Simulation summary

When ErAgPb in P-62m is calculated with r2SCAN meta-GGA, the number of 6p electrons per lead atom in filled states is 3.3 and the centroid of the occupied Pb 6p PDOS (E_F = 0) is -2.68 eV.